At the HSE level, an Y atom occupying a Sr lattice site (Y_Sr) (9-fold site) in Sr5Ag2Zn intermetallic (space group Fmmm) (site fraction 1/20) shows an electronic density of states near the Fermi level (within about 0.4 eV) of 0.689 states/eV per atom.

According to MS1, an Au atom occupying a Pt lattice site (Au_Pt) in LaPtPdIn intermetallic (space group P-6m2) (site fraction 1/8) has an electronic density of states near the Fermi level (within about 0.4 eV) of 0.494 states/eV per atom.

At the LDA level, neutral antisite Rh on the Ru sublattice (Rh_Ru) in RuRh2Al3 intermetallic (space group P4/mmm) (supercell of 24 atoms) shows an electronic density of states near the Fermi level (within about 0.4 eV) of 0.246 states/eV per atom.

At the BEEF-vdW level, Ni6InAl (space group P4/mmm) shows an electronic density of states near the Fermi level (within about 0.4 eV) of 0.956 states/eV per atom, a spin polarization ratio near the Fermi energy of -28.54 % and a largest local spin magnetic moment μ_spin of 0.334 μB.

At the r2SCAN+SOC level, a neutral Ca vacancy (13-fold site) in Ca3Pd2Ag (space group P4/mmm) (24-atom cell) shows an electronic density of states near the Fermi level (within about 0.4 eV) of 0.360 states/eV per atom.

According to r²SCAN, radium manganese nitride (RaMnN3) (space group Cmcm) has an electronic density of states near the Fermi level (within about 0.4 eV) of 0.404 states/eV per atom.

According to r²SCAN, zirconium tantalum molybdenum carbide (Zr2Ta2MoC5) (space group Imm2) has an electronic density of states near the Fermi level (within about 0.4 eV) of 0.329 states/eV per atom.

At the LDA level, MoVS3Se (space group Pm) shows an electronic density of states near the Fermi level (within about 0.4 eV) of 0.567 states/eV per atom.